According to PET-OMat-S (machine-learned potential), orthorhombic Ru3Ni (space group Pmmm) has a mean atomic volume of 13.1 Å^3/atom.
At the PBEsol level, a neutral gallium-site vacancy (next to 4 Sb) in tetragonal Ga3AsSb2 (space group I-4m2) (30-atom cell) shows an average outward relaxation of the first-neighbor shell around the defect of -0.420 angstrom and a maximum displacement of a host atom from its unrelaxed position of 0.427 angstrom.